Compound & Theory & Remark & Adsorption energy from the free atom (negative if bound) [eV] \\
\hline
isolated tungsten adatom on the (111) surface of rhodium subjected to 1.5% tensile biaxial strain & DFT-PBEsol & the same calculation in r2SCAN+rVV10 missed its lab check on metal adatoms & -7.455 \\
one adsorbed Al atom on a (111)-oriented Cu substrate compressed by 3% along both in-plane directions & RPBE & the same calculation in r2SCAN+rVV10 missed its lab check on metal adatoms & -2.523 \\
single Zn adatom on 1L-MoSe2 & rev-vdW-DF2 & the same calculation in r2SCAN+rVV10 missed its lab check on metal adatoms & -0.160 \\
a single Mn adatom on Ta(110) under 1.5% of biaxial compression & r2SCAN+rVV10 & this method missed its lab check on metal adatoms & -3.490 \\
a single Si adatom on Zn(0001) & DFT-PBEsol & not checked against measurements & -3.459 \\
a single In adatom on Al(111) & r2SCAN+rVV10 & this method missed its lab check on metal adatoms & -2.408 \\
a single F adatom on Au(111) & RPBE & not checked against measurements & -2.677 \\
isolated O adatom on Re(0001) & RPBE & not checked against measurements & -6.193 \\
single V adatom on 1L-WSe2 & HSE06+D3(BJ)//r2SCAN+rVV10 & the same calculation in r2SCAN+rVV10 missed its lab check on metal adatoms & -1.372 \\
In/H/Ge(100)-(2×1) (single In adatom, one H per dimer atom) & r2SCAN+rVV10 & this method missed its lab check on metal adatoms; may depend on the cell and k-mesh & -1.142 \\
isolated Mn adatom on Ir(110) & DFT-PBEsol & the same calculation in r2SCAN+rVV10 missed its lab check on metal adatoms & -5.051 \\
a single Si adatom on Pt(100) & RPBE & not checked against measurements & -6.825 \\
a single Pt adatom on W(110) under 3% of biaxial compression & RPBE & the same calculation in r2SCAN+rVV10 missed its lab check on metal adatoms & -5.865 \\
one adsorbed Ni atom on a (111)-oriented Ag substrate compressed by 3% along both in-plane directions & r2SCAN+rVV10 & this method missed its lab check on metal adatoms & -2.474 \\
lone B adatom on an octahedrally coordinated (1T) HfS2 monolayer & DFT-PBEsol & not checked against measurements & -4.321 \\
isolated Zn adatom on clean m-HfO2(-111) & rev-vdW-DF2 & the same calculation in r2SCAN+rVV10 missed its lab check on metal adatoms & -0.263 \\